crystal  space group  case  theory  remark  result
Pr5Si2O8(SeO3)3F  P-1  O vacancy, site 2i at 0.35 0.69 0.32  HSE06  further charges may be stable; 4f levels left out  transition level ε(+2/0) measured from the VBM 3.51 eV; transition level ε(+2/0) measured down from the CBM 2.07 eV
rhombohedral Mn₃C₂  No. 167  (101̄1) slab, terminated by Mn over C, Mn and C  r2SCAN  -  E_surf 2.4 J m⁻²
Hf4C3N  R-3m  (10-11) surface, ending in half a plane of Hf over N and, on the other side, ending in half a plane of Hf over C, Hf, C, Hf and C  r2SCAN  -  averaged surface energy E_surf 3.99 J m⁻²; mean direction-averaged surface stress (tensile positive) -1.4 N/m
C5H10N7NaO2  P-1  (010) surface, ending in H over O, from the bulk band edges  r²SCAN+rVV10  -  ionization energy 7.0 eV